Computed values

According to DFT-PBEsol, cesium niobium tungsten oxide (CsNbWO₆) (Imma) (+3% (100) biaxial strain) has a mean atomic volume of 16.4 Å³ per atom.
At the r2SCAN+D3(BJ)-ATM level, copper bismuth chloride (CuBiCl₄) (C2/m) (remark: doubtful) shows a hole conductivity effective mass (directional harmonic mean) of 2.596 m0.
At the PET-OMat-S (machine-learned potential) level, lanthanum cerium hydride (LaCeH₆) (R3̄m) (-3.6% (112̄0) biaxial strain) shows a strain energy per atom of 13.43 meV atom⁻¹ and a mean in-plane stress σ∥ (positive = tensile) of -5.998 GPa.
According to DFT-PBEsol, hafnium niobium oxide (HfNb₃O₈) (Cmmm) (ε_[100] = -0.8%, uniaxial) has a mean atomic volume of 11.8 Å³ per atom.
At the PET-OMat-S (machine-learned potential) level, Zr2Ti2Pt3Si5 (C2) shows a frequency of the lowest Γ-point optical mode (negative values denote imaginary frequencies) of 35.57 cm^-1.
According to vdW-DF-cx, CaSc2HfO6 (R32) (remark: doubtful: it includes the strain energy of another functional's geometry) has a ΔEf of -3.61 eV per atom.
According to revPBE+D3(BJ), BLiSe₂ (P3m1) (+3% (0001) biaxial strain) has a strain energy per atom of 13.83 meV atom⁻¹ and a mean in-plane stress σ∥ (positive = tensile) of 3.994 GPa.
According to SevenNet-0 (machine-learned potential), VTaSi4 (C2/m) has a ΔEf of -0.39 eV per atom.
At the DFT-r2SCAN level, ScYO3 (R3c) (-2.25% uniaxial strain along [0001], other dimensions held) shows a hole conductivity effective mass (directional harmonic mean) of 1.452 m0, a strain energy per atom of 4.385 meV atom⁻¹ and a uniaxial normal stress (compression negative) of -4.414 GPa.
According to CHGNet 0.3.0 (machine-learned potential), W2MoO9 (P4/mmm) has a mean atomic volume of 14.4 Å³ per atom.
According to DFT-r2SCAN, Ba₂SSe₃Sn₂ (I4/mmm) (at a pressure of 1 GPa) has an a-axis lattice constant of 6.260 Å, a unit-cell parameter c of 12.58 Å, a D_calc of 5.261 g/cm^3, an average nearest-neighbor distance ⟨dNN⟩ of 3.107 Å and an average nearest-neighbor distance at the 6-coordinate Ba site of 3.135 Å.
According to DFT-PBEsol, RuCoPtAg (Pmmm) has an a-axis lattice constant of 3.732 Å, a length of lattice vector b of 3.835 Å, a unit-cell parameter c of 3.924 Å, a D_calc of 13.69 g/cm^3, an average nearest-neighbor distance ⟨dNN⟩ of 2.676 Å and a minimum first-shell distance around Ru of 2.676 Å.
At the rigid-ion Morse (force field) level, O₆Si₂Ti (C222) (-2% (001) biaxial strain) shows a strain energy per atom of 4.675 meV atom⁻¹ and a mean in-plane stress σ∥ (positive = tensile) of -2.430 GPa.
According to PET-OMat-S (machine-learned potential), intermetallic FeCu (R3̄m) has a bulk elastic modulus of 122 GPa.
At the DFT-PBE level, indium phosphide (InP) (P6₃mc) (at a pressure of 10 GPa) shows a frequency of the lowest Γ-point optical mode (negative values denote imaginary frequencies) of 34.88 cm^-1.
According to PET-OMAD-S (machine-learned potential), GaAlSb2 (Pmc21) has a frequency of the lowest Γ-point optical mode (negative values denote imaginary frequencies) of 39.08 cm^-1.
According to DFT (LDA), SSeTeZn₃ (P3m1) has a hole conductivity effective mass (directional harmonic mean) of 0.215 m0.
According to DFT-r2SCAN, AlAuClSb (R3m) (at a pressure of 1.5 GPa) has a N(E) within ~0.2 eV of EF of 0.310 states/eV per atom and an average Fermi velocity of 7.412 10⁵ m/s.
According to DFT-PBE, C₃Si₂Sn₃ (Amm2) (at a pressure of 6 GPa) has a mean atomic volume of 17.1 Å³ per atom.
According to vdW-DF-cx, iron cobalt nickel silicide (Fe₂Co₆NiSi₃) (I4/mmm) (under uniaxial strain of +2% in the [100] direction, other dimensions fixed) has a calculated band gap of 0.00 eV.
According to DFT-HSE06, a 2D form of BaGeO₂ (in the unit cell of PbGeO₂) has an ionization energy of 3.61 eV.
At the GW (G0W0@PBEsol) level, O₄SiSn (Cmmm) shows a calculated band gap of 4.17 eV.
At the DFT-PBEsol level, titanium tantalum niobium nitride (TiTa₂NbN₄) (P2/m) (at a pressure of 1.5 GPa) shows a N(E) within ~0.2 eV of EF of 0.429 states/eV per atom.
According to DFT-PBEsol, Co₄GeSi₃ (P2₁) (ε_[001] = +1%, uniaxial) (remark: doubtful) has a N(E) within ~0.4 eV of EF of 0.374 states/eV per atom.
According to DFT-PBEsol, titanium tantalum tungsten nitride (Ti₂TaWN₄) (P3m1) (+3% (0001) biaxial strain) has a N(E) within ~0.2 eV of EF of 0.433 states/eV per atom, a strain energy per atom of 39.14 meV atom⁻¹ and a mean in-plane stress σ∥ (positive = tensile) of 20.05 GPa.
According to GFN1-xTB (tight binding), titanium carbide (Ti₃C₂) (R3m) (+1% (0001) biaxial strain) has a mean atomic volume of 11.7 Å³ per atom.
At the GFN1-xTB (tight binding) level, monoclinic Ga₂O₃ (+0.75% (010) biaxial strain) shows a strain energy per atom of 0.953 meV atom⁻¹ and a mean in-plane stress σ∥ (positive = tensile) of 1.790 GPa.
According to SevenNet-0 (machine-learned potential), intermetallic Fe₂CoNi (P4/mmm) (at a pressure of 2.5 GPa) has a mean atomic volume of 11.2 Å³ per atom.
At the DFT-r2SCAN level, intermetallic Fe₃Co₂Pd (P3̄m1) shows a mean atomic volume of 12.3 Å³ per atom.
At the DFT-PBEsol level, wurtzite GaP (+0.75% (0001) biaxial strain) (remark: doubtful) shows an average electronic part of the relative permittivity of 10.46 and a polarization-averaged long-wavelength refractive index of 3.234. In the lab, unstrained GaP (F-43m) shows an electronic permittivity of 8.998 (single crystal, 300 K, infrared optical measurement) and a refractive index of 3.3 (at 650 nm).
At the DFT-PBE level, Zn2SSe (P-4m2) (+1% biaxial strain in the (001) plane) shows a mean atomic volume of 22.0 Å³ per atom.
At the PET-OMat-S (machine-learned potential) level, alpha-Zr (P63/mmc) (-3% biaxial strain in the (10-10) plane) shows a strain energy per atom of 17.10 meV atom⁻¹ and a mean in-plane stress σ∥ (positive = tensile) of -4.033 GPa.